At the DFT-r2SCAN level, CdMg2Bi2 (P-3m1) shows a ΔH_f of -0.15 eV atom⁻¹.
At the DFT-PBEsol level, Cd2Mg2S3Te (Pmmm) shows an average DOS within approximately ±0.2 eV of the Fermi level of 0.084 states/eV per atom.